Computed values

InPSe₂S₂ (space group C2) by DFT-r2SCAN (remark: signs depend on the cell's orientation) -> nonlinear optical coefficient d$_{16}$ 32.7 pm/V, nonlinear optical coefficient d$_{14}$ -31.0 pm/V, nonlinear optical coefficient d$_{23}$ -28.3 pm/V, nonlinear optical coefficient d$_{22}$ 5.46 pm/V
BaZnMnF$_{6}$ (space group #149) by r2SCAN+U (remark: has imaginary modes) -> frequency of the most unstable phonon mode -28 cm^-1, highest phonon frequency ω$_{max}$ 446 cm^-1, highest zone-center longitudinal optical phonon frequency 446 cm^-1
Mg3MnTe4 (space group P-4m2) by r2SCAN+rVV10 and PBEsol+U -> wavenumber ν̃ of the most intense IR line 241 cm^-1, intensity of the strongest infrared line 1020 km/mol, total integrated IR intensity 1847 km/mol, max. polar LO freq. 291 cm^-1
Ga3AlN4 (space group P-43m), at 300 K by DFT-r2SCAN -> phonon thermal conductivity 130 W/mK, isotopically pure κ$_{ph}$ 140 W/mK, lattice thermal conductivity at a grain size of 100 nm 34 W/mK, lattice contribution to the thermal diffusivity 50 mm²/s, volumetric heat capacity at constant volume 2.52 MJ/(m³ K), heat-capacity-weighted mean anharmonic linewidth relative to frequency (%) 0.35
CaAg$_{2}$GeSe$_{4}$ (space group #23), free holes by HSE06+SOC -> thermoelectric power (TEP) at 600 K with doping of 1e+18 per cubic centimetre 459 μV K⁻¹, thermoelectric power (TEP) at 600 K with doping of 1e+19 per cubic centimetre 267 μV K⁻¹, thermoelectric power (TEP) at 600 K with doping of 1e+20 per cubic centimetre 104 μV K⁻¹
Sr3Ga3Ge2TaO14 (space group P321) by DFT-r2SCAN (remark: signs depend on the cell's orientation) -> linear electro-optic coefficient r$_{11}$ 0.66 pm/V, linear electro-optic coefficient r$_{41}$ 0.25 pm/V
Au$_{2}$SnS$_{3}$ (space group #36), conduction electrons by r2SCAN+SOC -> thermoelectric power (TEP) at 600 K with doping of 1e+18 per cubic centimetre -634 μV K⁻¹, thermoelectric power (TEP) at 600 K with doping of 1e+19 per cubic centimetre -437 μV K⁻¹, thermoelectric power (TEP) at 600 K with doping of 1e+20 per cubic centimetre -246 μV K⁻¹, thermoelectric power (TEP) at 600 K with doping of 1e+21 per cubic centimetre -83 μV K⁻¹
BaCuP (space group #194) by r2SCAN+SOC (remark: The undoped crystal's own electrons and holes change the coefficient by 10 μV/K or more up to 10²⁰ per cm³ at 300 K, up to 10²¹ at 600 K and up to 10²¹ at 900 K, and the second set's often at heavier doping and lower temperature too. Those values, of which some even have their sign reversed, hang on the overlap, and on giving electrons and holes the same relaxation time. r2SCAN can close a real gap. HSE06 gives these bands no gap) -> undoped thermopower S at 300 K with relaxation time inversely proportional to the DOS 2 μV K⁻¹, undoped thermopower S at 600 K with relaxation time inversely proportional to the DOS 3 μV K⁻¹, undoped thermopower S at 900 K with relaxation time inversely proportional to the DOS 4 μV K⁻¹
niobium oxide trifluoride (space group #63), conduction electrons by r2SCAN+SOC -> thermoelectric power (TEP) at 900 K with doping of 1e+18 per cubic centimetre -678 μV K⁻¹, thermoelectric power (TEP) at 900 K with doping of 1e+19 per cubic centimetre -479 μV K⁻¹, thermoelectric power (TEP) at 900 K with doping of 1e+20 per cubic centimetre -281 μV K⁻¹, thermoelectric power (TEP) at 900 K with doping of 1e+21 per cubic centimetre -93 μV K⁻¹
SrCa2SnSe4 (space group P2/m), at 300 K by r2SCAN+rVV10 -> a-axis lattice thermal conductivity of a single 100 nm grain 1.4 W/mK, grain-interior phonon thermal conductivity parallel to b at 100 nm grain size 1.5 W/mK, κ$_{L}$ ∥ c (within one 100 nm grain) 1.4 W/mK
Zr$_{2}$RuPtSb$_{2}$ (space group #122) by DFT-r2SCAN -> n$_{o}$ 4.009, refractive index for light polarized along the c axis 4.006
delafossite YCuO2 (space group R-3m) by DFT-r2SCAN -> specific heat capacity at constant volume c$_{V}$ (T = 298 K) 0.439 J g⁻¹ K⁻¹